1. ordered Si0.5Ge0.5 in P3m1, trigonal, biaxially strained by -0.75% in the (0001) plane: GW (G₀W₀@PBEsol) theoretical smallest direct gap 1.728 eV
2. Ge3Sb2S3Te3 in Cm, monoclinic, biaxially strained by +1.5% in the (100) plane: PBE0@PBE theoretical smallest direct gap 1.518 eV